Computed values

Within r2SCAN, YTaMoW3 in R3m (remark: doubtful: it includes the strain energy of another functional's geometry) is found to have a mixing energy relative to YTaW4 and YTaMo4 in the F-43m structure of 3.432 meV atom⁻¹.